First-principles data

According to r2SCAN+rVV10, Pmn21-HfO₂ (polar orthorhombic) as a freestanding (011) slab 5 cation layers thick (planes indexed using lattice constants 3.4, 5.1, 3.8 Å, surface oxygen replaced by NH, 2 on each face of the 43 Å² cell) (remark: not checked against measurements; it may have no barrier to the lower form; only metastable) has a cation sublattice layer spacing L1–L2 (L1 at the positive face of the polarization P) of 3.000 Å, a cation sublattice layer spacing L2–L3 (L1 at the positive face of the polarization P) of 3.046 Å, a cation sublattice layer spacing L3–L4 (L1 at the positive face of the polarization P) of 3.034 Å and a cation sublattice layer spacing L4–L5 (L1 at the positive face of the polarization P) of 2.991 Å.